Calculated properties

With r²SCAN, we obtain for V_Ca^0 in CaPd2Cu3 (P6/mmm) (Ca-rich regime) an E_form of 3.73 eV.
With r²SCAN, we obtain for V_S^0 in AgIn2AsS2 (I-4m2) (S-rich regime) an E_form of 2.24 eV.
With r²SCAN, we obtain for V_O^0 in Ga4Al2O9 (P-3c1) (O-rich regime) an E_form of 5.56 eV.
With r²SCAN, we obtain for V_O^0 in monticellite (calcium magnesium orthosilicate) (O-rich regime) an E_form of 6.24 eV.
Calculations on V_Al^0 in Al2SiTe (I-42d) (Al-rich regime) with r²SCAN yield an E_form of 2.67 eV.
With r²SCAN+rVV10, we obtain for a neutral In vacancy in YInSe2 (R-3m) (In-rich) an E_form of -0.05 eV.
Calculations on V_Cu^0 in wittichenite (BiCu3S3) (Cu-rich regime) with r²SCAN yield an E_form of 0.09 eV.
With r²SCAN, we obtain for V_Zn^0 in AgZnGaSe3 (Cm) (Zn-rich regime) an E_form of 1.82 eV.
Calculations on a neutral O vacancy in BaYCuFeO5 (P4mm) (O-rich) with r²SCAN yield an E_form of 2.78 eV.
Calculations on V_N^0 in Ti5TaN6 (C2/m) (N-rich regime) with r²SCAN yield an E_form of 2.82 eV.
Calculations on V_O^0 in BCAO (R-3) (O-rich regime) with r²SCAN yield an E_form of 2.30 eV.
Calculations on V_O^0 in TiGeO4 (Cmmm) (O-rich regime) with r²SCAN yield an E_form of 4.51 eV.
With r²SCAN, we obtain for V_Ir^0 in IrS4 (P21/c) (Ir-rich regime) an E_form of 2.78 eV.
With r²SCAN, we obtain for V_Ni^0 in CaNiIr (Imma) (Ni-rich regime) an E_form of 1.34 eV.
Calculations on V_N^0 in Y4InN3 (P63/mmc) (N-rich regime) with r²SCAN yield an E_form of 4.54 eV.
With r²SCAN, we obtain for V_O^0 in Ba6Ni5O15 (R32) (O-rich regime) an E_form of 1.24 eV.